Computed values

Task: estimate the r2SCAN+U result for Li6FeO4 (space group P42/nmc, tetragonal).
Answer: field gradient Vzz (Fe) -14.0 ×10²¹ V/m², field gradient's asymmetry (Fe) 0.80, field gradient Vzz (O) -1.66 ×10²¹ V/m², field gradient's asymmetry (O) 0.90, quadrupole coupling size (O) 1.03 MHz and highest NQR line (O) 0.276 MHz

Task: estimate the r2SCAN meta-GGA result for NaMg2IO6 (space group Pnnm).
Answer: field gradient Vzz (Na) -3.84 ×10²¹ V/m², field gradient's asymmetry (Na) 0.15, quadrupole coupling size (Na) 9.67 MHz, highest NQR line (Na) 4.85 MHz, field gradient Vzz (Mg) -0.94 ×10²¹ V/m² and field gradient's asymmetry (Mg) 0.22

Task: estimate the r2SCAN+rVV10 result for Ba2AsAt (space group R-3m, rhombohedral).
Answer: field gradient Vzz (Ba) 3.40 ×10²¹ V/m², field gradient's asymmetry (Ba) 0.00, quadrupole coupling size (Ba) 19.4 MHz, highest NQR line (Ba) 9.69 MHz, field gradient Vzz (As) 2.86 ×10²¹ V/m² and field gradient's asymmetry (As) 0.00

Task: estimate the r2SCAN meta-GGA result for La(SeO3)Cl (space group Pnma, orthorhombic).
Answer: field gradient Vzz (Cl) 3.51 ×10²¹ V/m², field gradient's asymmetry (Cl) 0.40, quadrupole coupling size (Cl) 6.93 MHz and highest NQR line (Cl) 3.55 MHz

Q: What does r2SCAN+U+rVV10 give for ScInVCl6 (space group P-31c, trigonal)?
A: The field gradient Vzz (Cl) is -6.35 ×10²¹ V/m², the field gradient's asymmetry (Cl) is 0.04, the quadrupole coupling size (Cl) is 12.5 MHz and the highest NQR line (Cl) is 6.27 MHz.

Task: estimate the r2SCAN meta-GGA result for MgPt (space group P4/mmm).
Answer: field gradient Vzz (Mg) -0.64 ×10²¹ V/m², field gradient's asymmetry (Mg) 0.00, quadrupole coupling size (Mg) 3.10 MHz and highest NQR line (Mg) 0.930 MHz

Q: What does r2SCAN meta-GGA give for Ba3Pt4In2 (space group C2/m, monoclinic)?
A: The field gradient Vzz (In) is -7.41 ×10²¹ V/m², the field gradient's asymmetry (In) is 0.90, the quadrupole coupling size (In) is 138 MHz and the highest NQR line (In) is 21.4 MHz.

Task: estimate the r2SCAN meta-GGA result for La5Mg2 (space group C2/m).
Answer: field gradient Vzz (Mg) -0.15 ×10²¹ V/m², quadrupole coupling size (Mg) 0.723 MHz and highest NQR line (Mg) 0.216 MHz

Q: What does r2SCAN meta-GGA give for Dy2SnS5 (space group Pbam, orthorhombic)?
A: The field gradient Vzz (Sn) is 3.19 ×10²¹ V/m² and the field gradient's asymmetry (Sn) is 0.64.

Task: estimate the r2SCAN+rVV10 result for Cs2BaI2Cl2 (space group I4/mmm).
Answer: field gradient Vzz (Cs) -1.42 ×10²¹ V/m², field gradient's asymmetry (Cs) 0.00, quadrupole coupling size (Cs) 0.118 MHz, highest NQR line (Cs) 0.025 MHz, field gradient Vzz (Ba) 5.45 ×10²¹ V/m² and field gradient's asymmetry (Ba) 0.00

Task: estimate the r2SCAN meta-GGA result for V3Fe4 (space group R-3).
Answer: field gradient Vzz (V) -0.39 ×10²¹ V/m², field gradient's asymmetry (V) 0.37, quadrupole coupling size (V) 0.491 MHz and highest NQR line (V) 0.104 MHz

Task: estimate the r2SCAN+rVV10 result for CsKEu2Sb2 (space group P4mm).
Answer: field gradient Vzz (Cs) 1.33 ×10²¹ V/m², field gradient's asymmetry (Cs) 0.00, quadrupole coupling size (Cs) 0.111 MHz, highest NQR line (Cs) 0.024 MHz, field gradient Vzz (K) -0.55 ×10²¹ V/m² and field gradient's asymmetry (K) 0.00

Q: What does r2SCAN meta-GGA give for Nd3Rh4Ge13 (space group Pm-3n, cubic)?
A: The field gradient Vzz (Rh) is 3.89 ×10²¹ V/m² and the field gradient's asymmetry (Rh) is 0.00.

Task: estimate the r2SCAN meta-GGA result for La2CoIr3As4 (space group P-4m2, tetragonal).
Answer: field gradient Vzz (La) -1.47 ×10²¹ V/m², field gradient's asymmetry (La) 0.57, quadrupole coupling size (La) 7.31 MHz, highest NQR line (La) 1.51 MHz, field gradient Vzz (Co) -3.34 ×10²¹ V/m² and field gradient's asymmetry (Co) 0.00

Task: estimate the r2SCAN+U result for Mg2NbVO6 (space group R3, rhombohedral).
Answer: field gradient Vzz (Nb) 2.05 ×10²¹ V/m², field gradient's asymmetry (Nb) 0.01, quadrupole coupling size (Nb) 15.9 MHz, highest NQR line (Nb) 2.65 MHz, field gradient Vzz (V) 7.99 ×10²¹ V/m² and field gradient's asymmetry (V) 0.03

Task: estimate the r2SCAN meta-GGA result for YMg2Ni2 (space group I4/mmm, tetragonal).
Answer: field gradient Vzz (Ni) -0.32 ×10²¹ V/m², field gradient's asymmetry (Ni) 0.00, quadrupole coupling size (Ni) 1.24 MHz and highest NQR line (Ni) 0.620 MHz

Q: What does r2SCAN meta-GGA give for LaMnAlGe2 (space group I-4m2)?
A: The field gradient Vzz (La) is 0.99 ×10²¹ V/m², the field gradient's asymmetry (La) is 0.00, the quadrupole coupling size (La) is 4.91 MHz, the highest NQR line (La) is 1.05 MHz, the field gradient Vzz (Mn) is -2.11 ×10²¹ V/m² and the field gradient's asymmetry (Mn) is 0.00.

Task: estimate the r2SCAN+rVV10 result for LiBe2AlTe4 (space group I-42m, tetragonal).
Answer: field gradient Vzz (Li) -0.022 ×10²¹ V/m², field gradient's asymmetry (Li) 0.00, quadrupole coupling size (Li) 0.021 MHz, highest NQR line (Li) 0.011 MHz, field gradient Vzz (Be) 0.073 ×10²¹ V/m² and field gradient's asymmetry (Be) 0.00

Q: What does r2SCAN meta-GGA give for YCd4O(BO3)3 (space group Cm, monoclinic)?
A: The field gradient Vzz (Y) is -8.44 ×10²¹ V/m² and the field gradient's asymmetry (Y) is 0.66.

Q: What does r2SCAN meta-GGA give for ZrCo2Cu (space group P4/mmm, tetragonal)?
A: The field gradient Vzz (Zr) is 0.31 ×10²¹ V/m², the field gradient's asymmetry (Zr) is 0.00, the quadrupole coupling size (Zr) is 1.33 MHz, the highest NQR line (Zr) is 0.399 MHz, the field gradient Vzz (Co) is 2.94 ×10²¹ V/m² and the field gradient's asymmetry (Co) is 0.04.

Q: What does r2SCAN meta-GGA give for Er5Ge3C (space group P63/mcm, hexagonal)?
A: The field gradient Vzz (Ge) is 9.78 ×10²¹ V/m², the field gradient's asymmetry (Ge) is 0.20, the quadrupole coupling size (Ge) is 46.3 MHz, the highest NQR line (Ge) is 7.70 MHz, the field gradient Vzz (C) is -1.18 ×10²¹ V/m² and the field gradient's asymmetry (C) is 0.00.

Task: estimate the r2SCAN meta-GGA result for Tl2ThTeO6 (space group Fm-3m).
Answer: field gradient Vzz (Tl) 0.00 ×10²¹ V/m², field gradient Vzz (Th) 0.00 ×10²¹ V/m², field gradient Vzz (Te) 0.00 ×10²¹ V/m², field gradient Vzz (O) 10.6 ×10²¹ V/m², field gradient's asymmetry (O) 0.00 and quadrupole coupling size (O) 6.57 MHz

Task: estimate the r2SCAN meta-GGA result for TlS2AtO8 (space group C2/m, monoclinic).
Answer: field gradient Vzz (At) -490 ×10²¹ V/m² and field gradient's asymmetry (At) 0.07

Q: What does r2SCAN meta-GGA give for Pb3V2O8 (space group P21/c)?
A: The field gradient Vzz (V) is 2.62 ×10²¹ V/m², the field gradient's asymmetry (V) is 0.42, the quadrupole coupling size (V) is 3.29 MHz and the highest NQR line (V) is 0.693 MHz.